DFT results

We ran r²SCAN+rVV10 on NbSbO5 (space group P21/c, monoclinic) (treated as non-magnetic) and found that its mass density is 6.02 g/cm3 and its cohesive energy of the solid is 5.61 eV per atom.